Calculated properties

* Ag4 Ga1 Mg4 Zn7 (Immm), middle pair: r²SCAN+SOC DOS within ~0.4 eV of E_F 0.277 states/eV per atom
* Ti3InAl2 (P4/mmm): LDA DOS within ~0.4 eV of E_F 0.865 states/eV per atom